Simulation summary

According to vdW-DF, yttrium on the niobium site (YNb) in B-Nb$_{2}$O$_{5}$ (1 in 8) (remark: doubtful: it includes the strain energy of another functional's geometry) has a substitution energy E$_{sub}$ of 2.3 eV.
According to r2SCAN, the (100) surface of Sc3CAs (space group Cmcm) (7.1 Å film) has an electronic density of states near the Fermi level (within about 0.2 eV) of 0.737 states/eV per atom.
According to BLYP, F substituting for O in Sr5Bi2O2 (space group P4/mmm) (1 in 8) (remark: doubtful: it includes the strain energy of another functional's geometry) has a substitution energy E$_{sub}$ of -0.1 eV.
According to r2SCAN, the neutral Au self-interstitial (Au_i) in RbK3Au2P2 (space group Pm) (relative to the pure elements, supercell of 32 atoms) (remark: doubtful) has an E$_{form}$ of 1.6 eV.
According to HSE06, PbCd$_{5}$S$_{3}$Te$_{3}$ (space group Cm) has a calculated widest gap in the density of states around E$_{F}$ of 1.707 eV and a calculated energy gap between occupied and unoccupied states of 1.707 eV.
At the PBEsol level, a (110)-oriented surface of V$_{4}$CrIr$_{5}$ (space group P4/mmm) (7.6 Å film) shows a surface formation energy of 3.4 J/m².
At the PBEsol level, Ag substituting for Ni in CrPt2Ni (space group I-4m2) (1 in 8) shows an electronic density of states near the Fermi level (within about 0.4 eV) of 1.167 states/eV per atom, a total spin magnetic moment of the cell of 0.000 μ_B and a highest spin moment of any atom of 2.368 μ_B.
According to PBEsol, a (100)-oriented surface of SrPtAl$_{2}$Si (space group I4mm) (6.3 Å film) has a calculated bandgap energy of 0.0 eV.
According to PBEsol, In$_{4}$AlP$_{3}$As$_{2}$ (space group Imm2) has a formation energy from the elements of -0.3 eV/atom.
According to r2SCAN+SOC, Pd substituting for Ru in VRuCoSi3 (space group R3m) (1 in 4) has a substitution energy E$_{sub}$ of 0.2 eV.
At the HSE06 level, a (100)-oriented surface of YPt$_{3}$As (space group I4mm) (4.0 Å film) shows a calculated bandgap energy of 0.0 eV.
At the PBEsol level, Ta$_{2}$NiGe (space group P2$_{1}$/m) shows a lowest optical phonon frequency at Γ (imaginary shown as negative) of 79.42 1/cm.
At the vdW-DF-cx level, GeScGaTe$_{4}$ (space group I$\bar{4}$) shows a hole eff. mass (directional harmonic avg.) of 0.664 m0.
At the rev-vdW-DF2 level, K$_{2}$Hg$_{2}$SO$_{3}$Cl$_{4}$ (space group P2$_{1}$/m) shows a calculated widest gap in the density of states around E$_{F}$ of 2.412 eV and a calculated energy gap between occupied and unoccupied states of 2.412 eV.
According to HISS, a (001)-oriented surface of CaPd$_{2}$Sb (space group Pnma) (9.1 Å film) has an electronic density of states near the Fermi level (within about 0.2 eV) of 0.335 states/eV per atom.
At the r2SCAN+rVV10 level, Hf$_{4}$NiSn (space group P4/mcc) shows a formation energy from the elements of -0.3 eV/atom.
According to N12, AgCuAl2Te4 (space group I-42m) (remark: doubtful) has an ε$_{∞}$ (isotropic average) of 9.089 and a long-wavelength refractive index n$_{∞}$ averaged over polarisation directions of 3.015.
At the PBEsol level, a neutral cobalt monovacancy (VCo) in MgLa$_{2}$CoC (space group P4/mmm) (30-atom cell, from the pure elements) shows an E$_{form}$ of 3.4 eV.
According to SevenNet-l3i5 (machine-learned potential), Sc$_{4}$Ir$_{2}$CuAgAl$_{8}$ (space group Cm) has a v$_{t}$ (polycrystal) of 2.257 km/s and an elastic-constant Debye temperature T$_{D}$ of 293.3 K.
At the HSE06 level, gold on the titanium site (AuTi) in A15 Ti$_{3}$Pt (1 in 24) shows an electronic density of states near the Fermi level (within about 0.4 eV) of 0.698 states/eV per atom.
According to r2SCAN, a neutral platinum monovacancy (VPt) (site 4 of 5) in Y$_{2}$Pt$_{8}$P (space group Cm) (33-atom cell) has an electronic density of states near the Fermi level (within about 0.4 eV) of 0.441 states/eV per atom.
At the r2SCAN level, platinum on the ruthenium site (PtRu) in Ru$_{2}$AlSi (space group P4/mmm) (1 in 16) (remark: doubtful) shows a substitution energy E$_{sub}$ of -0.6 eV.
At the PBEsol level, a neutral B vacancy in Hf2Co6B (space group P4/mmm) (36-atom cell) shows an electronic density of states near the Fermi level (within about 0.4 eV) of 0.999 states/eV per atom, a DOS spin polarization near E$_{F}$ of -45.59 %, a total spin magnetic moment of the cell of 13.18 μ_B and a highest spin moment of any atom of 1.055 μ_B.
According to LDA, In substituting for Ge in post-perovskite MgGeO3 (space group Cmcm) (25% In) has a total spin magnetic moment of the cell of 1 μ_B and a highest spin moment of any atom of 0.182 μ_B.